DFT results

With SevenNet-0 (machine-learned potential), we obtain for FeAl₃Co₄ (space group P4/mmm, #123) (P4/mmm order with 50% unlike pairs) an energy relative to the Im-3m order of -24.05 meV/atom.